SevenNet-0 (machine-learned potential) predicts that Sn2MnMgNi4 in P4/mmm, no. 123 has a mixing energy relative to Ni2MnSn and Ni2MgSn in the Fm-3m structure of -5.319 meV/atom.